Task: estimate the DFT-PBE result for the (11-20) surface of TiNiSi4 (R-3m) (7.3 Å film).
Answer: electronic DOS in a window of about ±0.2 eV centered on the Fermi energy 0.484 states/eV per atom

Q: What does DFT-PBE give for the (010) surface of PdNiGeSi (Pmc21) (17.7 Å film)?
A: The electronic DOS in a window of about ±0.2 eV centered on the Fermi energy is 0.375 states/eV per atom.

Task: estimate the DFT-PBEsol result for hexagonal niobium phosphide(11-20) (No. 187) (10.0 Å film).
Answer: electronic DOS in a window of about ±0.2 eV centered on the Fermi energy 0.561 states/eV per atom

Q: What does DFT-r2SCAN give for hexagonal SrAlSi(11-20) (No. 187) (4.2 Å film) (remark: doubtful)?
A: The electronic DOS in a window of about ±0.2 eV centered on the Fermi energy is 1.094 states/eV per atom.

Q: What does DFT-PBE give for monoclinic Pt3Au(001) (No. 15) (4.6 Å film) (remark: doubtful)?
A: The electronic DOS in a window of about ±0.2 eV centered on the Fermi energy is 1.423 states/eV per atom.

Q: What does DFT-PBEsol give for the (10-11) surface of Ag4Al (R-3m) (10.0 Å film)?
A: The electronic DOS in a window of about ±0.2 eV centered on the Fermi energy is 0.295 states/eV per atom.

Task: estimate the WC result for the (11-20) surface of TaCu (R-3m) (5.6 Å film).
Answer: electronic DOS in a window of about ±0.2 eV centered on the Fermi energy 0.918 states/eV per atom

Task: estimate the rev-vdW-DF2 result for the (100) surface of MnP-type IrSi (Pnma) (11.1 Å film).
Answer: electronic DOS in a window of about ±0.2 eV centered on the Fermi energy 0.612 states/eV per atom

Q: What does DFT-PBEsol give for tetragonal LaCuSb2(100) (No. 129) (6.5 Å film)?
A: The electronic DOS in a window of about ±0.2 eV centered on the Fermi energy is 0.474 states/eV per atom.

Task: estimate the DFT-PBE result for orthorhombic W2TiVO8(010) (No. 65) (3.4 Å film) (remark: doubtful).
Answer: electronic DOS in a window of about ±0.2 eV centered on the Fermi energy 0.961 states/eV per atom

Task: estimate the vdW-DF-cx result for the (0001) surface of hcp Cu (P63/mmc) (6.3 Å film) (remark: doubtful).
Answer: electronic DOS in a window of about ±0.2 eV centered on the Fermi energy 0.358 states/eV per atom

Task: estimate the WC result for a (111)-oriented film of silver (about 9 Å thick).
Answer: electronic DOS in a window of about ±0.2 eV centered on the Fermi energy 0.305 states/eV per atom